formula  symmetry  case  method  remark  result
α-quartz silicon(IV) oxide  P3_221, trigonal  Na_i-Ga_Si pair, charge +1, spin 1/2, about C1 symmetry, nucleus: Ga with 4 O at 1.75 to 1.97 Å, part of the defect, 1.97 Å from the atom with the most spin  PBEsol on HSE06 geometries  HSE06, which gave the structure, may spread the hole too far; the isotropic part lacks core polarization  ⁶⁹Ga isotropic hyperfine coupling -54.5 MHz; axial hyperfine coupling constant b of ⁶⁹Ga (with A∥ = a + 2b) -0.97 MHz
clean (001) face of HfO2 in the monoclinic phase  -  F atom (bonded to Mo; F-Mo 1.81 Å; one of 2 alike) of intact adsorbed MoF6, at a coverage of 0.95/nm²  r2SCAN on r2SCAN+rVV10 geometries  the surface is metastable, as it has a lower form; partly dissociated, with a bond stretched by over 18%; at best metastable, as a reacted form is lower; a bond of the surface opens; less sure, as electrons probably drifted into a level that the hole pulls down  Bader charge of F with the core hole (hole charge included) 0.06 e; screening electrons gained by the adsorbate with the core hole (Bader count, which overstates charge transfer) 0.35
rutile TiO2 supercell (16 formula units) with 1 In and 1 Ta substituting for Ti atoms  -  clamped single-domain crystal at 0 K, lowest-energy atomic arrangement found, optimized at zero stress, space group Cm, referred to ideal rutile axes a ≤ b  r2SCAN+rVV10 with PBEsol's Born charges and ε∞  this method missed its lab check; the rutile cell can't hold a distortion that may lower it; a very soft mode makes the permittivity uncertain along one axis; functionals disagree on how polar it is; the cell is polar, so this may be a frozen ferroelectric's response; undoped rutile TiO2 comes out much too soft  average static permittivity ⟨εs⟩ 472; total (electronic + ionic) dielectric constant along a 370; static relative permittivity along the b axis 370; static k value in the c direction 680
N(Si)2 dangling-bond defect near the Si(001)/Si2N2O interface  -  3.2 Å into the amorphous Si2N2O from interface 2, total charge 0, reaction: N• + H2 → N-H + H  DFT-r2SCAN  one path at one site in one model; only one step of a longer route, starting from an intermediate; not checked against measurements  reverse energy barrier 0.64 eV